First-principles data

monoclinic ZrO2, germanium replacing zirconium next to scandium replacing zirconium, charge 0, spin 1/2, about C1 symmetry, nucleus: Zr with 7 O at 2.04 to 2.29 Å, 6.73 Å from the atom with the most spin by HSE06 (remark: a lower, rearranged state exists) => quadrupole coupling eQVzz/h of ⁹¹Zr -24.6 MHz, field-gradient asymmetry η 0.11, net spin on the atom (in its Voronoi cell) 0.000 electrons
ordered Hf0.5Zr0.5O2 (Pc), lanthanum replacing hafnium next to tantalum replacing hafnium, polar orthorhombic phase, Hf and Zr in alternate (001) planes, charge +1, spin 1/2, about C1 symmetry, nucleus: Zr with 7 O at 2.01 to 2.33 Å, 2.1 Å from the atom with the most spin by HSE06 (remark: a lower, rearranged state exists) => quadrupole coupling eQVzz/h of ⁹¹Zr -19.5 MHz, field-gradient asymmetry η 0.40, net spin on the atom (in its Voronoi cell) -0.013 electrons, net s spin on the atom (in its PAW sphere) -0.003 electrons, net d spin on the atom (in its PAW sphere) -0.010 electrons
ZrSiO4 (I41/amd), vacancy of O next to a vacancy of O, charge -1, spin 1/2, about C2 symmetry, nucleus: Zr with 6 O at 2.23 to 2.32 Å, with the most spin by HSE06 (remark: not checked against measurements; this charge is never the stable one) => quadrupole coupling eQVzz/h of ⁹¹Zr -21.4 MHz, field-gradient asymmetry η 0.13